When an In atom (neighbours O at 2.06, 2.10, 2.11, 2.15 and 2.41 Å; nearest metal In at 3.09 Å; 2.15 Å from the defect) at an O vacancy (charge +1; the missing O was bonded to 3 In; nearest metals In at 2.1 Å, In at 2.3 Å, In at 2.5 Å, Ga at 3.2 Å and Zn at 3.6 Å) in reduced-density amorphous InGaZnO4 (ρ = 4.75 g cm⁻³) is calculated with LAK on r2SCAN geometries (remark: not checked against measurements; a learned potential made the glass; it may ionize in a larger cell; the isotropic part lacks core polarization; this form is never the stable one in HSE06), the isotropic ¹¹⁵In hyperfine coupling is 677 MHz, the principal ¹¹⁵In hyperfine value (smallest in size) is 663 MHz, the principal ¹¹⁵In hyperfine value (middle in size) is 664 MHz and the principal ¹¹⁵In hyperfine value (largest in size) is 704 MHz.